| Crystal | System | Theory | Remark | Result |
|---|---|---|---|---|
| substitutional As impurity at a lattice site 4.4 Å beneath the (111) surface of Ir | - | BEEF-vdW on rescaled rev-vdW-DF2 geometries | the same calculation in rev-vdW-DF2 missed its lab check on pure metals | As-on-Ir defect formation energy E_f (chemical potentials: gas-phase AsH₃ − 3/2 H₂ for As, elemental solid for Ir) 0.78 eV |
| O_Ti point defect 4.2 Å beneath the Al-terminated (110) surface of γ-TiAl | (hkl) based on the 4-atom cell, O displaced from the site after relaxation | rev-vdW-DF2 | this method missed its lab check on pure metals | energy to replace one titanium atom with oxygen, using gaseous H₂O minus H₂ as the source and solid titanium as the sink 0.02 eV |
| Pt substituting for one Si atom 2.1 Å beneath the Ru/Si-terminated (110) surface of CsCl-type RuSi | - | rev-vdW-DF2 | this method missed its lab check on pure metals | energy to replace one silicon atom with platinum using the elemental solids as reservoirs 2.24 eV; E_segr from a like site at 4.2 Å depth to this site (negative if exothermic) -0.27 eV |
| Si-terminated MnP-type RhSi(011) with Sn substituted for one Rh atom 0.8 Å below the surface | shortest axis b, longest axis c, tin relaxes out of the lattice site | BEEF-vdW on rescaled rev-vdW-DF2 geometries | the same calculation in rev-vdW-DF2 missed its lab check on pure metals | impurity formation energy E_form for Sn in place of Rh, relative to the elemental solids α-Sn and Rh 1.47 eV |
| Pd_Ni in NiSi(111) (Ni/Si-terminated, site depth 0.5 Å) | lattice parameters b < a < c | r2SCAN+rVV10 on rescaled rev-vdW-DF2 geometries | the same calculation in rev-vdW-DF2 missed its lab check on pure metals | Pd-for-Ni substitutional energy E_subst (reference states: pure solid Pd, pure ferromagnetic solid Ni) -0.17 eV; E_segr from a like site at 4.0 Å depth to this site (negative if exothermic) -0.43 eV |
| single Si_Ru defect on a site 3.9 Å under the stepped (10-15) surface of Ru | - | rev-vdW-DF2 | this method missed its lab check on pure metals | energy to replace one ruthenium atom with silicon using the elemental solids as reservoirs -0.39 eV |
| Al_Si defect in the topmost plane of the Si-terminated (111) surface of NiSi₂ | - | r2SCAN+rVV10 on rescaled rev-vdW-DF2 geometries | the same calculation in rev-vdW-DF2 missed its lab check on pure metals | energy to replace one silicon atom with aluminum using the elemental solids as reservoirs -0.29 eV; E_segr from a like site at 4.6 Å depth to this site (negative if exothermic) 0.56 eV |
| Mo_Cu substitutional defect in amorphous Cu₅₀Zr₅₀ | site-averaged | PBEsol on r2SCAN geometries | not checked against measurements; a learned potential made the glass | substitution energy relative to bulk Mo and bulk Cu 0.85 eV |
| Si-terminated tetragonal MoSi₂(112) with one Mo atom 5.0 Å below the surface replaced by Hf | - | RPBE on rescaled rev-vdW-DF2 geometries | the same calculation in rev-vdW-DF2 missed its lab check on pure metals | energy to replace one molybdenum atom with hafnium using the elemental solids as reservoirs 1.20 eV |
| one As atom filling a single Nb vacancy 0.7 Å beneath the Si-terminated (10-12) facet of NbSi₂ | As displaced from the lattice site after relaxation | BEEF-vdW on rescaled rev-vdW-DF2 geometries | the same calculation in rev-vdW-DF2 missed its lab check on pure metals | As-on-Nb defect formation energy E_f (chemical potentials: gas-phase AsH₃ − 3/2 H₂ for As, elemental solid for Nb) 0.79 eV |
| one O atom filling a single Ru vacancy 4.3 Å beneath the Al-terminated (100) facet of RuAl | O displaced from the lattice site after relaxation | RPBE on rescaled rev-vdW-DF2 geometries | the same calculation in rev-vdW-DF2 missed its lab check on pure metals | energy to replace one ruthenium atom with oxygen, using gaseous H₂O minus H₂ as the source and solid ruthenium as the sink 2.60 eV |
| Ni_Co in CoSi(100) (Co/Si-terminated, site depth 0.1 Å) | - | r2SCAN+rVV10 on rescaled rev-vdW-DF2 geometries | the same calculation in rev-vdW-DF2 missed its lab check on pure metals; the slab may have a lower magnetic state; the clean slab may be magnetic | substitution energy (Ni taken from ferromagnetic solid Ni, Co returned to ferromagnetic solid Co) -0.50 eV |